Calculated properties

Formula; Symmetry; Case; Theory; Remark; Energy relative to the Pm-3m structure [meV/atom]
PbHfO3; Pnma; -; WC; -; -24.63
cubic barium zirconate; -; started as P4mm; SevenNet-l3i5 (machine-learned potential); -; 0.00
gray arsenic; R3̄m; -; PBE+D3(BJ); -; -78.34
CsPbI3; Amm2; -; rSCAN; doubtful: it includes the strain energy of another functional's geometry; -19.08
lead titanate (PbTiO₃); P4mm; -; PBE; doubtful: it relaxed to a cell whose proportions differ from the given one's by over 8%; -43.03